Simulation summary

Zr adatom on Ru(10-10)
functional: DFT (PBEsol)
distance to the nearest Ru atom (at its lowest site): 2.34 Å
height above the clean surface's outermost atom (at its lowest site): 1.53 Å
Bader charge (at its lowest site): 1.18 e
magnitude of its Hirshfeld spin moment (at its lowest site): 0.00 μB